* PbGeO<sub>3</sub> (lead metagermanate) (space group R-3): r2SCAN shifted to the HSE06 gap zero-frequency electronic refractive index 1.93, electronic part of the relative permittivity (ε<sub>el</sub>) 3.72, index of refraction at 589 nm 1.98, long-wavelength refractive-index anisotropy 0.009, optical anisotropy Δn (589 nm) 0.009, constringence 25; vs experiment: PbGeO3 (phase not stated): refractive index = 2.042 (mean index)
* Gd<sub>2</sub>AgHg (space group Fm-3m): r2SCAN absorptive part of the interband relative permittivity at 0.5 eV 53, absorptive part of the interband relative permittivity at 0.75 eV 40, absorptive part of the interband relative permittivity at 1 eV 34, absorptive part of the interband relative permittivity at 1.25 eV 23, absorptive part of the interband relative permittivity at 1.5 eV 15, absorptive part of the interband relative permittivity at 2 eV 13
* C2H2AgN3 (space group P-1): HSE06 calculated band gap 5.0 eV
* MgIrF<sub>6</sub> (space group P312): r2SCAN rate of change of the band gap with pressure -2.3 meV/GPa, calculated band-gap deformation potential dE_g/d ln V 0.16 eV, calculated dE_g^dir/d ln V 0.05 eV, volume scaling exponent of the magnetic moment 0.05, incompressibility K 70.1 GPa